DFT results

When a single gas-phase pair of neutral S and Fe atoms (spin-polarized (unrestricted), lowest state found) is calculated with scalar-relativistic r2SCAN, the net number of unpaired spins (0.5 Å apart) is 0.00, the net number of unpaired spins (0.6 Å apart) is 0.00, the net number of unpaired spins (0.7 Å apart) is 2, the net number of unpaired spins (0.8 Å apart) is 2, the net number of unpaired spins (0.9 Å apart) is 2 and the net number of unpaired spins (1 Å apart) is 2.